Computed values

r²SCAN gives Nb3S5 [P1] an average net Bader charge per Nb atom of 1.61 e and an average net Bader charge per S atom of -0.97 e.

r²SCAN+rVV10 gives Na2TlYBr6 [R3] an average net Bader charge per Na atom of 0.88 e, an average net Bader charge per Tl atom of 0.71 e, an average net Bader charge per Y atom of 2.10 e and an average net Bader charge per Br atom of -0.76 e.

r²SCAN gives Au<sub>2</sub>PdLa<sub>6</sub>C [P2<sub>1</sub>/c] an average net Bader charge per La atom of 1.27 e, an average net Bader charge per Pd atom of -1.56 e, an average net Bader charge per Au atom of -2.00 e and an average net Bader charge per C atom of -2.05 e.

r²SCAN+rVV10 gives TiLi<sub>2</sub>K<sub>2</sub>Se<sub>4</sub> [I-42m] an average net Bader charge per K atom of 0.83 e, an average net Bader charge per Li atom of 0.89 e, an average net Bader charge per Ti atom of 1.68 e and an average net Bader charge per Se atom of -1.28 e.